DFT results

rhombohedral NaLiTaNbO$_6$ (space group R3, #146), (0001) plane strained biaxially by +0.75%
functional: PBE
calculated E$_g$^dir: 3.224 eV